gas-phase reaction MoH2Cp2 + HOSiH2OSiH2OH → MoH(OSiH2OSiH2OH)Cp2 + H2, path: direct proton transfer from the second OH; second reactant: a molecular model of a pair of neighbouring silanols; surface modeled: silica; ωB97M-V//ωB97X-D3(BJ); Eckart tunneling coefficient of the highest-lying transition state at 100 °C: 1.3; Eckart tunneling coefficient of the highest-lying transition state at 200 °C: 1.2; Eckart tunneling coefficient of the highest-lying transition state at 300 °C: 1.1; Eckart tunneling coefficient of the highest-lying transition state at 400 °C: 1.1
gas-phase reaction WBr5 + HI → WBr4I + HBr; ωB97M-V//ωB97X-D3(BJ); Eckart tunneling coefficient of the highest-lying transition state at 100 °C: 1.2; Eckart tunneling coefficient of the highest-lying transition state at 200 °C: 1.2; Eckart tunneling coefficient of the highest-lying transition state at 300 °C: 1.1; Eckart tunneling coefficient of the highest-lying transition state at 400 °C: 1.1